{"compound": "diamond cubic Si", "space_group": "Fd-3m", "system": "interstitial C next to interstitial F, charge 0, spin 1/2, about Cs symmetry, nucleus: Si with 4 Si at 2.34 to 2.36 Å, 3.32 Å from the atom with the most spin, mean of 2 alike", "method": "PBEsol on HSE06 geometries", "remark": "sensitive to the k-mesh; the isotropic part lacks core polarization", "isotropic ²⁹Si hyperfine coupling a [MHz]": -18.2, "axial ²⁹Si hyperfine coupling b (A∥ = a + 2b) [MHz]": -3.85}